Relaxed structures from a DFT study of these cases:
- an O vacancy with added F near the interface of amorphous Hf0.5Zr0.5O2 on amorphous SiO2
- an O vacancy near the interface of amorphous Hf0.5Zr0.5O2 on amorphous SiO2

They can include metastable forms and reference structures, such as a clean host or a free molecule. Learned potentials proposed many of the starting structures, and made any amorphous part.

A periodic cell (FHf20O149Si35Zr20, charge +1), relaxed in r2SCAN:
225
Lattice="11 0 0 0 11 0 0 0 24.4819" pbc="T T T"
O 7.055 3.691 0.098
Hf 8.02 7.357 0.105
Si 8.012 2.367 0.192
Zr 3.259 10.74 0.262
O 0.753 8.643 0.447
O 1.19 3.293 0.571
O 7.044 1.242 0.932
Hf 4.313 7.583 0.938
O 9.328 2.797 1.082
Zr 10.611 4.687 1.145
O 6.236 7.988 1.248
Hf 10.777 10.241 1.235
O 1.538 0.248 1.329
O 8.698 5.801 1.382
O 9.042 8.706 1.405
Zr 7.293 10.095 1.496
O 3.954 0.851 1.897
O 3.359 9.228 1.944
O 9.12 0.168 2.008
Zr 2.232 2.14 2.092
O 0.586 5.972 2.359
O 4.207 3.315 2.463
O 3.405 6.688 2.512
Hf 5.685 1.923 2.681
O 5.845 10.806 2.928
O 7.404 2.969 2.955
O 0.24 9.101 2.967
O 0.282 1.707 3.061
Hf 9.311 1.933 3.115
Hf 7.842 4.952 3.063
O 9.8 4.179 3.229
Hf 1.687 7.66 3.307
O 1.786 3.681 3.45
O 7.604 9.209 3.35
O 5.9 5.45 3.529
Zr 9.377 8.289 3.47
Zr 3.86 4.966 3.641
Zr 3.688 10.472 3.555
O 2.599 1.09 4.001
O 8.287 6.64 4.156
O 8.265 0.64 4.404
Zr 0.344 5.064 4.402
O 10.938 7.169 4.581
O 2.724 8.804 4.595
O 5.432 1.709 4.652
O 2.187 6.042 4.686
Zr 6.699 10.2 4.878
Hf 1.158 2.081 5.045
O 10.024 2.429 5.236
O 7.574 4.421 5.34
O 4.693 10.231 5.256
O 3.911 3.934 5.406
O 6.17 8.255 5.435
O 9.309 9.065 5.421
Zr 6.536 6.289 5.477
O 0.345 0.242 5.682
O 4.506 6.348 5.665
O 1.278 3.953 5.903
Zr 9.276 0.404 6.137
O 10.146 5.345 6.126
Hf 4.169 8.419 6.214
Hf 4.501 2.217 6.341
Zr 9.876 7.364 6.433
Zr 8.949 3.697 6.549
O 2.478 1.696 6.678
Hf 2.781 5.232 6.668
O 7.367 10.671 6.752
O 7.958 6.697 7.04
O 8.436 1.865 7.235
Zr 0.984 10.12 7.19
O 2.924 9.827 7.309
O 0.525 8.094 7.367
O 4.95 0.615 7.561
O 5.975 2.917 7.618
O 3.15 7.091 7.557
O 9.941 10.372 7.838
O 3.447 3.765 8.028
O 5.132 8.768 7.969
O 0.049 2.987 8.175
O 1.258 5.54 8.162
Zr 6.838 0.989 8.284
O 5.649 5.758 8.376
O 8.797 4.282 8.51
Zr 1.888 2.279 8.598
O 1.104 0.361 8.78
Hf 7.662 6.018 8.958
Hf 4.055 10.443 8.992
Hf 1.765 7.37 9.07
Hf 5.16 3.915 9.272
Zr 10.798 4.623 9.287
O 9.67 6.573 9.268
Hf 4.865 7.439 9.421
O 3.456 1.388 9.599
O 6.096 10.477 9.64
O 8.488 1.123 9.743
O 3.182 8.704 9.699
O 6.924 7.638 9.836
Zr 10.202 10.821 9.816
O 0.443 8.86 9.927
O 6.018 2.192 10.145
O 3.383 6.153 10.084
O 6.914 4.581 10.254
O 1.395 3.605 10.423
Hf 8.004 2.893 10.694
O 0.874 6.275 10.733
O 9.043 9.312 10.744
Zr 10.25 7.621 10.885
O 4.041 3.776 11.038
O 9.82 3.789 11.015
O 10.928 1.039 11.141
Zr 7.031 9.417 11.069
O 5.117 8.346 11.372
O 3.979 10.677 11.39
Hf 4.222 1.76 11.516
Hf 2.569 5.109 11.587
F 8.435 6.586 11.822
Hf 0.268 2.73 12.025
Si 4.181 9.338 12.274
O 7.277 10.934 12.278
O 2.409 2.015 12.437
O 7.901 2.444 12.569
O 5.444 1.666 13.04
O 10.238 7.375 12.96
O 2.839 8.72 12.956
O 3.524 5.951 13.111
Si 6.995 1.237 13.189
O 1.064 4.428 13.169
O 7.413 8.294 13.153
Si 8.547 7.135 13.515
O 5.188 9.679 13.531
Si 1.889 1.489 13.92
O 0.348 1.914 13.858
O 2.08 10.915 14.014
O 7.877 5.789 14.124
Si 6.22 8.674 14.269
Si 2.236 9.37 14.332
O 9.748 4.115 14.41
Si 4.383 6.04 14.47
O 5.472 7.272 14.521
Si 0.309 4.59 14.641
Si 10.77 7.559 14.555
O 7.418 0.946 14.717
O 5.091 4.589 14.669
O 0.779 8.776 14.677
O 2.808 2.225 14.999
O 0.452 6.184 14.973
O 9.226 7.762 14.971
Si 8.45 4.718 15.211
O 7.008 9.443 15.448
O 3.22 9.174 15.585
O 7.243 3.778 15.774
O 3.521 6.28 15.839
Si 7.69 10.88 15.883
O 0.788 3.887 16.005
Si 5.628 3.87 16.027
O 4.986 2.405 16.34
O 9.266 10.938 16.296
Si 3.43 1.966 16.468
O 9.129 5.382 16.514
O 3.093 0.451 16.885
O 0.356 1.424 16.976
Si 3.377 9.881 17.037
O 6.97 0.29 17.264
Si 0.963 2.919 17.288
O 5.098 4.776 17.285
Si 4.211 6.149 17.308
Si 10.031 0.662 17.542
O 2.569 2.853 17.522
O 5.29 7.309 17.623
O 4.868 9.832 17.555
Si 8.947 5.7 18.077
O 2.456 9.049 18.065
O 9.187 1.822 18.329
O 7.617 6.515 18.309
Si 6.178 10.337 18.281
O 3.069 6.411 18.432
O 0.226 3.434 18.643
O 10.207 6.571 18.573
Si 6.445 7.473 18.741
O 6.985 8.996 18.699
O 10.352 10.552 18.68
O 8.774 4.34 18.916
Si 2.626 7.83 19.13
Si 9.729 3.086 19.198
O 5.891 0.186 19.613
O 1.22 7.613 19.826
Si 10.678 7.23 19.964
O 5.943 7.05 20.228
Si 9.864 10.193 20.189
O 3.685 8.31 20.276
O 9.865 8.587 20.333
O 8.379 10.743 20.51
Si 6.963 0.472 20.78
O 9.661 2.815 20.806
O 7.171 2.059 20.899
O 10.462 6.155 21.169
Si 4.74 7.506 21.215
O 10.89 10.903 21.234
Si 8.328 2.812 21.737
O 3.937 6.25 21.842
O 7.788 4.286 22.114
O 6.304 10.95 22.152
O 5.389 8.472 22.367
O 1.047 7.496 22.631
Si 0.413 0.318 22.695
O 0.979 1.856 22.714
Si 10.668 6.581 22.723
O 5.191 4.189 22.826
O 2.587 4.097 22.904
Si 3.872 5.119 23.015
O 1.715 10.265 23.028
Si 6.098 9.713 23.135
O 8.521 2.023 23.161
O 9.428 7.443 23.241
Si 6.686 4.607 23.267
Si 1.943 2.799 23.637
O 6.767 6.151 23.648
Si 1.601 8.648 23.581
O 10.821 5.358 23.787
O 7.481 9.331 23.902
O 10.408 10.991 23.89
O 3.174 8.588 23.978
O 3.054 1.789 24.268
O 3.923 5.902 24.428
O 5.224 10.233 24.422

A periodic cell (FHf20O149Si35Zr20, net moment 1 μB), relaxed in r2SCAN:
225
Lattice="11 0 0 0 11 0 0 0 24.4819" pbc="T T T"
O 7.059 3.664 0.09
Hf 8.037 7.338 0.15
Si 8.023 2.344 0.19
Zr 3.267 10.728 0.25
O 0.756 8.629 0.451
O 1.2 3.278 0.559
O 7.054 1.216 0.915
Hf 4.322 7.587 0.933
O 9.342 2.775 1.069
Zr 10.616 4.669 1.163
O 1.547 0.229 1.31
O 6.25 7.973 1.26
Hf 10.783 10.218 1.264
O 8.707 5.758 1.373
O 9.055 8.681 1.446
Zr 7.326 10.078 1.522
O 3.969 0.842 1.872
O 3.393 9.235 1.914
O 9.128 0.161 2.012
Zr 2.24 2.124 2.082
O 4.213 3.303 2.427
O 0.596 5.956 2.36
O 3.409 6.695 2.494
Hf 5.695 1.913 2.66
O 7.418 2.947 2.933
O 5.865 10.8 2.916
O 0.291 1.685 3.04
O 0.259 9.091 2.992
Hf 9.329 1.932 3.128
Hf 7.84 4.934 3.076
O 9.815 4.164 3.221
Hf 1.686 7.633 3.332
O 1.786 3.66 3.429
O 7.637 9.223 3.388
O 5.904 5.438 3.496
Zr 3.706 10.462 3.541
Zr 3.887 4.959 3.606
Zr 9.409 8.288 3.577
O 2.607 1.075 3.968
O 8.282 6.633 4.131
O 8.296 0.638 4.413
Zr 0.351 5.053 4.42
O 5.454 1.709 4.63
O 10.971 7.137 4.615
O 2.76 8.795 4.571
O 2.221 6.027 4.672
Zr 6.71 10.221 4.891
Hf 1.18 2.086 5.027
O 10.046 2.45 5.23
O 4.71 10.239 5.238
O 7.595 4.416 5.305
O 3.95 3.944 5.356
O 6.196 8.269 5.43
Zr 6.587 6.306 5.503
O 9.348 9.016 5.507
O 0.364 0.244 5.645
O 4.553 6.353 5.673
O 1.322 3.954 5.882
Zr 9.312 0.391 6.147
O 10.155 5.317 6.146
Hf 4.204 8.425 6.209
Hf 4.539 2.25 6.33
O 2.521 1.704 6.625
Zr 8.937 3.697 6.574
Hf 2.838 5.255 6.647
Zr 9.923 7.303 6.615
O 7.395 10.677 6.756
O 7.938 6.679 7.066
Zr 1.033 10.127 7.151
O 8.496 1.852 7.252
O 0.682 8.113 7.299
O 2.976 9.859 7.251
O 4.981 0.649 7.529
O 6.053 2.941 7.586
O 3.239 7.095 7.591
O 9.993 10.356 7.818
O 5.165 8.818 7.949
O 3.522 3.76 7.961
O 0.077 3.006 8.123
O 1.357 5.525 8.107
Zr 6.866 1.008 8.277
O 5.72 5.79 8.435
Zr 1.912 2.307 8.54
O 8.817 4.29 8.534
O 1.17 0.38 8.731
O 9.903 6.659 8.813
Hf 4.043 10.477 8.946
Hf 7.779 6.071 9.076
Hf 1.758 7.378 9.057
Hf 5.22 3.934 9.245
Zr 10.832 4.668 9.23
Hf 4.882 7.468 9.381
O 3.48 1.424 9.56
O 6.082 10.529 9.614
O 3.182 8.743 9.666
O 8.491 1.095 9.754
O 6.928 7.724 9.818
Zr 10.268 10.754 9.804
O 0.44 8.89 9.871
O 6.032 2.187 10.126
O 3.391 6.215 10.11
O 6.929 4.544 10.242
O 1.458 3.585 10.367
O 0.86 6.191 10.646
Hf 8.043 2.881 10.677
Zr 10.185 7.603 10.824
O 9.045 9.366 10.778
O 9.885 3.684 10.944
O 4.069 3.81 10.996
F 8.698 6.135 11.043
Zr 7.043 9.483 10.996
O 0.008 0.952 11.142
O 5.138 8.389 11.362
O 3.978 10.72 11.357
Hf 4.258 1.799 11.462
Hf 2.556 5.117 11.529
Hf 0.332 2.68 11.93
Si 4.172 9.376 12.217
O 7.225 10.905 12.343
O 2.451 2.037 12.42
O 7.907 2.425 12.559
O 2.835 8.733 12.884
O 5.433 1.71 13.034
O 9.896 7.293 13.02
O 1.011 4.413 13.111
O 3.462 5.927 13.128
Si 6.973 1.251 13.189
O 7.357 8.235 13.213
O 5.104 9.72 13.541
O 0.362 1.933 13.818
Si 1.901 1.509 13.884
Si 8.465 7.282 13.91
O 2.09 10.933 13.991
Si 2.217 9.377 14.244
O 7.818 5.873 14.299
Si 6.109 8.7 14.26
O 9.674 4.123 14.393
Si 4.312 6.033 14.478
O 5.364 7.303 14.539
Si 10.753 7.537 14.49
O 0.741 8.763 14.452
Si 0.26 4.556 14.568
O 7.373 0.98 14.736
O 5.074 4.607 14.697
O 0.422 6.163 14.892
O 2.797 2.237 14.989
O 9.313 7.863 15.202
Si 8.427 4.693 15.269
O 6.954 9.45 15.424
O 3.104 9.148 15.569
O 7.207 3.772 15.821
O 3.457 6.248 15.858
Si 7.635 10.892 15.877
O 0.74 3.882 15.953
Si 5.587 3.868 16.051
O 9.211 10.927 16.3
O 4.944 2.403 16.366
Si 3.385 1.963 16.464
O 9.16 5.319 16.559
O 3.039 0.444 16.869
O 0.296 1.43 16.95
Si 3.318 9.87 17.007
Si 0.903 2.927 17.246
O 6.919 0.287 17.264
O 5.052 4.766 17.315
Si 4.159 6.133 17.319
Si 9.98 0.668 17.533
O 2.506 2.85 17.505
O 4.824 9.83 17.498
O 5.239 7.3 17.614
Si 8.928 5.698 18.103
O 2.434 9.042 18.071
O 7.59 6.529 18.236
O 9.13 1.835 18.305
Si 6.117 10.33 18.267
O 3.028 6.402 18.452
O 0.161 3.453 18.598
O 10.178 6.574 18.602
Si 6.409 7.459 18.717
O 6.926 8.989 18.683
O 10.329 10.576 18.682
O 8.72 4.354 18.963
Si 2.607 7.83 19.145
Si 9.681 3.088 19.188
O 5.84 0.172 19.608
O 1.199 7.629 19.843
Si 10.659 7.238 19.989
O 5.931 7.016 20.203
Si 9.839 10.204 20.189
O 3.686 8.3 20.273
O 9.841 8.597 20.331
O 8.343 10.739 20.472
Si 6.928 0.457 20.768
O 9.635 2.786 20.789
O 7.141 2.043 20.896
O 10.443 6.159 21.184
Si 4.743 7.486 21.21
O 10.85 10.908 21.246
Si 8.308 2.79 21.733
O 3.934 6.231 21.827
O 7.781 4.268 22.107
O 6.298 10.918 22.143
O 5.415 8.441 22.352
O 1.043 7.482 22.634
Si 0.396 0.304 22.71
O 0.966 1.843 22.711
Si 10.664 6.569 22.745
O 5.196 4.186 22.825
O 2.59 4.081 22.89
Si 3.872 5.108 23.014
O 1.699 10.247 23.012
O 8.518 1.999 23.148
Si 6.115 9.683 23.138
Si 6.692 4.598 23.275
O 9.431 7.438 23.264
Si 1.943 2.783 23.628
Si 1.597 8.636 23.582
O 6.784 6.138 23.66
O 10.825 5.337 23.789
O 7.496 9.312 23.909
O 10.403 10.972 23.909
O 3.173 8.575 23.958
O 3.061 1.771 24.234
O 3.921 5.9 24.417
O 5.222 10.197 24.404

A periodic cell (FHf20O149Si35Zr20, charge +1), relaxed in HSE06:
225
Lattice="11 0 0 0 11 0 0 0 24.4819" pbc="T T T"
O 7.046 3.723 0.095
Hf 8.029 7.378 0.132
Si 7.994 2.405 0.211
Zr 3.293 10.777 0.26
O 0.762 8.719 0.465
O 1.202 3.297 0.565
Hf 4.327 7.613 0.925
O 7.031 1.29 0.963
O 9.308 2.833 1.1
Zr 10.628 4.675 1.157
O 6.243 8.013 1.23
O 1.592 0.275 1.305
Hf 10.797 10.327 1.265
O 9.043 8.765 1.379
O 8.715 5.89 1.504
Zr 7.278 10.118 1.484
O 3.978 0.895 1.906
O 3.398 9.271 1.932
O 9.076 0.179 1.986
Zr 2.231 2.134 2.088
O 0.658 5.92 2.314
O 4.22 3.381 2.533
O 3.444 6.712 2.504
Hf 5.68 1.963 2.728
O 0.232 9.121 2.946
O 5.849 10.819 2.946
O 0.23 1.593 3.007
O 7.397 3.031 3.001
Hf 9.279 1.928 3.105
O 9.828 4.171 3.236
Hf 7.902 4.997 3.189
Hf 1.683 7.668 3.274
O 7.562 9.165 3.301
O 1.661 3.574 3.444
Zr 9.362 8.303 3.395
Zr 3.719 10.482 3.542
O 5.975 5.513 3.634
Zr 3.984 5.06 3.686
O 2.567 1.049 3.966
O 8.353 6.683 4.322
O 8.217 0.628 4.375
Zr 0.396 5.04 4.353
O 10.955 7.157 4.447
O 2.744 8.79 4.557
O 5.373 1.703 4.672
O 2.213 6.02 4.653
Zr 6.704 10.14 4.859
Hf 1.131 2.038 4.999
O 10.004 2.379 5.211
O 4.705 10.181 5.245
O 9.29 9.109 5.308
O 3.893 3.91 5.383
O 7.64 4.449 5.433
O 6.184 8.211 5.489
O 4.515 6.318 5.622
O 0.296 0.218 5.665
Zr 6.561 6.262 5.653
O 1.266 3.913 5.869
O 10.183 5.347 6.041
Zr 9.219 0.414 6.104
Zr 9.837 7.356 6.239
Hf 4.163 8.386 6.187
Hf 4.462 2.211 6.375
Zr 9.061 3.681 6.573
Hf 2.761 5.171 6.626
O 2.439 1.651 6.653
O 7.325 10.7 6.715
O 8.074 6.781 7.106
O 8.402 1.882 7.219
O 0.454 8.078 7.226
Zr 0.886 10.131 7.184
O 2.813 9.694 7.402
O 3.173 7.021 7.492
O 4.897 0.571 7.581
O 5.917 2.901 7.644
O 9.867 10.343 7.777
O 3.433 3.711 7.999
O 5.109 8.733 7.964
O 0.056 3.045 8.143
O 1.237 5.546 8.092
O 5.807 5.771 8.213
Zr 6.778 1.007 8.261
O 8.861 4.315 8.489
Zr 1.86 2.251 8.553
O 0.952 0.425 8.709
Hf 1.72 7.43 8.828
Hf 7.768 6.013 8.98
Hf 4.038 10.342 9
Hf 5.117 4.009 9.31
Zr 10.841 4.642 9.33
Hf 4.933 7.371 9.424
O 3.355 1.276 9.578
O 9.697 6.464 9.594
O 6.097 10.449 9.64
O 8.431 1.105 9.713
O 3.218 8.498 9.727
O 0.468 8.93 9.722
Zr 10.123 10.825 9.758
O 6.966 7.575 9.927
O 3.813 5.798 10.018
O 5.972 2.204 10.118
O 6.92 4.594 10.251
O 1.404 3.584 10.398
O 1.125 6.325 10.564
Hf 7.962 2.868 10.686
O 9.085 9.271 10.748
O 9.822 3.68 10.976
Zr 10.499 7.752 10.96
Zr 7.054 9.396 11.038
O 10.886 0.937 11.127
O 4.003 3.642 11.085
O 3.905 10.579 11.326
O 5.144 8.332 11.38
Hf 4.182 1.668 11.47
Hf 2.614 5.082 11.516
Hf 0.286 2.636 11.972
F 8.949 6.576 12.284
Si 4.178 9.302 12.27
O 7.333 10.871 12.272
O 2.37 1.884 12.438
O 7.839 2.408 12.547
O 0.261 7.818 12.74
O 5.417 1.548 12.982
O 0.976 4.358 13.082
O 3.474 5.884 13.111
O 2.918 8.698 13.084
Si 6.973 1.172 13.157
O 7.278 8.195 13.152
O 5.195 9.744 13.489
Si 8.35 7.114 13.697
O 0.299 1.895 13.835
Si 1.824 1.413 13.928
O 1.932 10.838 14.072
Si 0.077 7.585 14.314
Si 6.112 8.684 14.265
O 9.605 4.155 14.386
O 7.698 5.876 14.435
Si 0.212 4.536 14.543
Si 4.306 6.026 14.478
O 5.329 7.31 14.499
Si 2.331 9.354 14.464
O 9.479 7.84 14.553
O 7.391 0.901 14.689
O 5.074 4.612 14.714
O 0.389 6.114 14.826
O 2.756 2.133 15.005
O 1.03 8.622 15.062
Si 8.397 4.698 15.336
O 6.996 9.385 15.421
O 3.426 9.341 15.647
O 0.673 3.839 15.915
O 7.193 3.759 15.884
O 3.459 6.278 15.851
Si 7.619 10.855 15.875
Si 5.572 3.89 16.084
O 4.9 2.444 16.375
O 9.165 10.914 16.369
Si 3.353 1.987 16.497
O 9.15 5.347 16.594
O 3.062 0.505 17.032
O 0.266 1.428 16.973
O 6.793 0.282 17.182
Si 0.859 2.935 17.236
Si 3.352 9.938 17.151
O 5.046 4.809 17.326
Si 4.181 6.189 17.309
O 2.461 2.915 17.48
Si 9.966 0.661 17.576
O 5.285 7.345 17.557
O 4.746 9.838 17.876
O 2.354 9.049 18.05
Si 8.91 5.699 18.145
O 7.578 6.531 18.285
Si 6.154 10.371 18.331
O 9.121 1.818 18.365
O 3.071 6.462 18.45
O 0.128 3.472 18.584
O 7.007 9.031 18.648
O 10.15 6.574 18.653
Si 6.422 7.521 18.694
O 10.329 10.572 18.716
O 8.694 4.343 18.979
Si 2.583 7.863 19.14
Si 9.673 3.095 19.211
O 5.978 0.258 19.642
O 1.198 7.596 19.851
Si 10.66 7.242 20.02
O 5.899 7.131 20.177
Si 9.885 10.214 20.235
O 3.628 8.358 20.29
O 9.876 8.612 20.383
O 8.413 10.765 20.591
Si 7.01 0.514 20.834
O 9.677 2.835 20.822
O 7.199 2.098 20.947
O 10.461 6.175 21.227
Si 4.713 7.559 21.193
O 10.932 10.926 21.25
Si 8.359 2.851 21.773
O 3.946 6.283 21.819
O 7.824 4.325 22.135
O 6.309 10.984 22.177
O 5.38 8.512 22.345
Si 0.456 0.356 22.704
O 1.031 1.888 22.698
O 1.053 7.523 22.68
O 5.213 4.235 22.795
Si 10.675 6.612 22.772
O 2.614 4.127 22.91
Si 3.894 5.157 22.996
O 1.747 10.299 23.035
Si 6.104 9.729 23.133
O 8.535 2.06 23.193
Si 6.7 4.641 23.266
O 9.44 7.477 23.278
Si 1.979 2.825 23.638
Si 1.606 8.695 23.604
O 6.791 6.176 23.658
O 10.805 5.383 23.828
O 10.456 0.057 23.905
O 7.481 9.341 23.899
O 3.179 8.63 23.991
O 3.086 1.819 24.273
O 3.948 5.943 24.401
O 5.246 10.25 24.428

A periodic cell (FHf20O149Si35Zr20, net moment 1 μB), relaxed in HSE06:
225
Lattice="11 0 0 0 11 0 0 0 24.4819" pbc="T T T"
O 7.051 3.734 0.076
Si 7.983 2.405 0.206
Hf 8.034 7.374 0.154
Zr 3.332 10.789 0.233
O 0.771 8.785 0.531
O 1.217 3.286 0.558
O 7.003 1.303 0.941
Hf 4.321 7.615 0.917
O 9.296 2.823 1.097
Zr 10.621 4.645 1.169
O 6.237 8.004 1.206
O 1.658 0.28 1.28
O 9.033 8.769 1.382
Hf 10.821 10.431 1.379
Zr 7.264 10.117 1.476
O 8.711 5.91 1.553
O 3.999 0.914 1.893
O 3.465 9.298 1.901
O 9.007 0.178 1.981
Zr 2.234 2.115 2.086
O 0.672 5.872 2.303
O 3.433 6.719 2.491
O 4.182 3.398 2.552
Hf 5.662 1.974 2.736
O 0.163 1.401 2.913
O 7.379 3.038 3.003
O 0.21 9.128 2.98
O 5.859 10.828 2.951
Hf 9.25 1.911 3.118
O 9.816 4.142 3.232
Hf 7.907 4.998 3.251
Hf 1.648 7.644 3.277
O 7.526 9.124 3.283
O 1.526 3.459 3.439
Zr 9.334 8.279 3.379
Zr 3.737 10.473 3.53
Zr 4.011 5.096 3.704
O 5.982 5.522 3.675
O 2.54 1.015 3.937
O 8.201 0.612 4.377
Zr 0.39 4.989 4.364
O 8.355 6.678 4.371
O 10.931 7.118 4.407
O 2.76 8.765 4.512
O 2.198 5.993 4.632
O 5.333 1.71 4.664
Zr 6.711 10.096 4.863
Hf 1.136 1.977 5.028
O 10.024 2.35 5.185
O 4.714 10.16 5.234
O 9.257 9.106 5.285
O 3.892 3.918 5.37
O 7.661 4.438 5.462
O 6.171 8.171 5.508
O 4.478 6.318 5.625
O 0.308 0.175 5.732
Zr 6.54 6.228 5.747
O 1.282 3.885 5.86
O 10.186 5.322 6.038
Zr 9.229 0.369 6.098
Zr 9.821 7.331 6.213
Hf 4.14 8.381 6.186
Hf 4.466 2.23 6.387
O 2.456 1.669 6.637
Zr 9.097 3.648 6.617
Hf 2.756 5.173 6.635
O 7.31 10.681 6.709
O 8.079 6.79 7.115
O 8.412 1.853 7.192
O 0.454 8.018 7.156
Zr 0.835 10.068 7.295
O 2.798 9.706 7.38
O 3.185 7.013 7.534
O 4.893 0.576 7.568
O 5.94 2.897 7.644
O 9.798 10.325 7.784
O 5.099 8.748 7.946
O 3.454 3.715 7.982
O 0.035 3.087 8.097
O 1.234 5.532 8.07
O 5.84 5.769 8.131
Zr 6.786 0.993 8.252
Zr 1.841 2.266 8.542
O 8.837 4.288 8.52
O 0.897 0.51 8.697
Hf 1.684 7.429 8.857
Hf 7.791 6.033 8.989
Hf 4.029 10.341 8.976
Hf 5.129 4.008 9.31
Zr 10.848 4.663 9.336
Hf 4.91 7.357 9.385
O 9.732 6.494 9.501
O 0.496 9.053 9.513
O 3.339 1.262 9.56
O 6.073 10.462 9.63
O 8.414 1.133 9.697
O 3.206 8.49 9.724
Zr 10.108 10.771 9.787
O 6.927 7.566 9.902
O 3.875 5.753 10.019
O 5.963 2.207 10.118
O 6.908 4.613 10.245
O 1.404 3.534 10.373
O 1.172 6.238 10.554
Hf 7.973 2.881 10.657
O 8.989 9.247 10.667
Zr 10.541 7.809 10.912
O 9.838 3.672 10.978
Zr 7.027 9.389 11.024
O 3.998 3.61 11.075
O 10.834 0.882 11.193
O 3.903 10.56 11.32
Hf 4.202 1.645 11.443
O 5.122 8.295 11.363
Hf 2.62 5.052 11.508
Hf 0.291 2.597 11.949
F 9.007 6.508 12.266
Si 4.182 9.28 12.254
O 7.362 10.861 12.265
O 2.381 1.849 12.425
O 7.838 2.415 12.524
O 0.325 7.886 12.704
O 5.429 1.524 12.971
Si 6.992 1.166 13.131
O 1.003 4.326 13.061
O 3.483 5.877 13.101
O 7.302 8.156 13.11
O 2.936 8.696 13.1
O 5.228 9.717 13.455
Si 8.393 7.088 13.643
O 0.319 1.903 13.841
Si 1.838 1.407 13.919
O 1.93 10.834 14.103
Si 6.15 8.659 14.226
Si 0.109 7.592 14.256
O 9.622 4.14 14.386
O 7.727 5.876 14.42
Si 0.231 4.525 14.511
Si 4.321 6.023 14.459
O 5.353 7.298 14.488
O 9.508 7.837 14.499
Si 2.341 9.348 14.472
O 7.425 0.903 14.668
O 5.088 4.609 14.707
O 0.403 6.109 14.757
O 2.777 2.132 14.995
O 1.051 8.596 15.071
Si 8.418 4.703 15.327
O 7.032 9.371 15.38
O 3.441 9.343 15.655
O 3.476 6.281 15.835
Si 7.631 10.846 15.845
O 7.21 3.771 15.887
O 0.692 3.857 15.905
Si 5.589 3.897 16.078
O 4.912 2.454 16.378
O 9.165 10.902 16.387
Si 3.366 1.993 16.487
O 9.169 5.359 16.587
O 3.083 0.513 17.035
O 0.265 1.436 16.961
O 6.768 0.266 17.132
Si 0.864 2.943 17.218
Si 3.355 9.943 17.154
O 5.061 4.818 17.319
Si 4.199 6.201 17.29
O 2.466 2.916 17.47
O 5.31 7.35 17.535
Si 9.974 0.664 17.578
O 4.736 9.828 17.905
Si 8.928 5.706 18.138
O 2.344 9.063 18.052
O 7.604 6.549 18.284
Si 6.155 10.375 18.309
O 9.12 1.822 18.358
O 3.09 6.481 18.432
O 0.131 3.475 18.569
O 7.017 9.043 18.634
O 10.171 6.565 18.665
Si 6.437 7.531 18.681
O 10.363 10.6 18.735
O 8.698 4.348 18.965
Si 2.593 7.873 19.135
Si 9.676 3.099 19.2
O 5.997 0.286 19.606
O 1.22 7.584 19.861
Si 10.678 7.24 20.031
O 5.905 7.139 20.16
Si 9.897 10.222 20.245
O 3.639 8.37 20.279
O 9.898 8.617 20.373
O 8.415 10.761 20.566
Si 7.018 0.516 20.812
O 9.68 2.84 20.811
O 7.208 2.099 20.939
O 10.482 6.183 21.243
Si 4.719 7.561 21.181
O 10.902 10.927 21.301
Si 8.364 2.854 21.767
O 3.948 6.282 21.793
O 7.826 4.33 22.116
O 6.312 10.966 22.142
O 5.386 8.505 22.336
O 1.028 1.896 22.697
O 1.038 7.537 22.74
Si 0.446 0.367 22.75
O 5.219 4.245 22.774
Si 10.67 6.614 22.796
O 2.615 4.132 22.891
Si 3.895 5.161 22.978
O 1.738 10.309 23.048
Si 6.127 9.719 23.116
O 8.534 2.064 23.185
Si 6.705 4.651 23.251
O 9.428 7.475 23.279
Si 1.992 2.826 23.628
O 6.801 6.183 23.644
Si 1.587 8.721 23.656
O 10.783 5.373 23.839
O 7.498 9.332 23.879
O 10.475 0.098 23.978
O 3.176 8.64 23.987
O 3.118 1.824 24.227
O 3.945 5.947 24.379
O 5.279 10.257 24.407
